{"formula": "gaseous InH3(NHMe2)", "case": "name: (dimethylamine)trihydridoindium", "xc": "binary-encounter-Bethe (BEB) theory on Hartree-Fock orbitals with an ωB97M-V threshold", "remark": "not checked against measurements", "Maxwellian electron-impact ionization rate coefficient at T_e = 2 eV [m³/s]": 4.7e-16, "Maxwellian electron-impact ionization rate coefficient at T_e = 3 eV [m³/s]": 3.3e-15, "Maxwellian electron-impact ionization rate coefficient at T_e = 5 eV [m³/s]": 2e-14, "Maxwellian electron-impact ionization rate coefficient at T_e = 10 eV [m³/s]": 9.5e-14}